Calculated properties

r2SCAN+U run on BaMoO3 (barium molybdenum oxide) (space group C2/c) finished: formation enthalpy = -2.6 eV/atom; vs lab value: BaMoO3 (Pm-3m): formation enthalpy -1234 kJ/mol
r²SCAN run on Ti2ReCu2H2 (space group I4mm) finished: theoretical density = 9.05 g/cm^3, atomisation energy per atom = 4.36 eV/atom, total DOS at the Fermi energy = 0.275 per eV per atom
LDA run on AlPO4 (space group Fddd), compare: structure finished: calculated LDA band gap = 5.73 eV; vs lab value: AlPO4 (phase not stated): optical gap 8.1 eV
r2SCAN+rVV10 run on VOF (space group P21/c) (remark: the magnetic order is undecided) finished: site magnetic moment (max.) = 1.52 μB, Js = 0.72 T, abs((N_↑ − N_↓)/(N_↑ + N_↓)) at EF = 100 %, energy change from FM to the most stable non-FM ordering = 4 meV per magnetic atom